Crystal; Symmetry; System; Method; ΔE_sub [eV]
lithium niobite (LiNbO2); -; lithium-site nickel (Ni_Li), 1-in-8 replacement; PBEsol; 4.9
AlN; #216; aluminum-site sodium (Na_Al), 1-in-27 replacement; r²SCAN+rVV10; 7.4
Pb5SnS2Te4; #6; lead-site bismuth (Bi_Pb) (site 3 of 5), 1-in-10 replacement; PBEsol; 0.8
Sc9ZrAl2; P4/mmm; Ga substituting for Al, 1 in 4; r²SCAN+D3(BJ)-ATM+SOC; -0.3